DFT results

[r2SCAN] Ti4WB2HTe [I4/mcm]: calculated band gap = 0.00 eV